First-principles data

PBEsol+DMFT run on TiW4Si3C8 (P3m1) finished: largest lasting moment of a d shell in the paramagnet = 0.069 μB, largest instantaneous moment of a d shell = 1.512 μB, mass enhancement of the quasiparticles = 1.010
rSCAN run on Sr2Os4GeP3 (Amm2) finished: density of states within about 0.2 eV of the Fermi level = 0.377 states/eV per atom
PBEsol run on RuFe3Al4 (P4/mmm) finished: lattice constant a = 2.891 Å, lattice constant c = 11.47 Å, density = 6.523 g/cm³, mean distance to the nearest neighbour = 2.486 Å
vdW-DF2 run on TiCl2 (Fmm2, no. 42) finished: volume = 21.5 Å³ per atom
HSE06 run on Nb2InSn3 (Fdd2) finished: calculated band gap = 0.00 eV
SevenNet-l3i5 (machine-learned potential) run on Sr2YBiO2Te3 (Cm) (remark: without LO-TO splitting) finished: top optical phonon = 538 cm⁻¹
LDA run on Pu2InSi (P4/mmm, no. 123) (remark: not the ground state) finished: energy of formation = -0.30 eV per atom
PET-OMat-S+D3(BJ) (machine-learned potential) run on C6H6ClN (P2_1/m, no. 11) finished: volume = 11.1 Å³ per atom
PBEsol run on InMnGaBr6 (P312, no. 149) finished: density = 4.339 g/cm³, mean distance to the nearest neighbour = 2.632 Å, lattice constant a = 6.699 Å, lattice constant c = 7.079 Å, mean distance from the Br site to its 2 nearest neighbours = 2.593 Å
r²SCAN run on Tl2WF6 (P-3m1, no. 164) finished: volume = 16.7 Å³ per atom
LDA run on As4Te3 (R-3m), +0.8% biaxial strain in the (0001) plane finished: density of states within about 0.2 eV of the Fermi level = 0.065 states/eV per atom
HSE06 run on Ir3Co (Imm2, no. 44), spins 120° spiral finished: net moment = 0.00 μB per atom
r²SCAN run on Cu2NbVO6 (R3, no. 146) finished: mean electron mass = 2.16 electron masses
HSE06 run on AgPbSeF (P4/nmm) finished: calculated band gap = 2.02 eV
PBEsol run on MgHg3STe3 (Pmm2) finished: density = 6.889 g/cm³, mean distance to the nearest neighbour = 2.670 Å, lattice constant a = 4.476 Å, lattice constant b = 8.923 Å, lattice constant c = 6.281 Å, mean distance from the Mg site to its 4 nearest neighbours = 2.655 Å
HSE06 run on KLuO2 (P63/mmc), at 10 GPa finished: volume = 14.1 Å³ per atom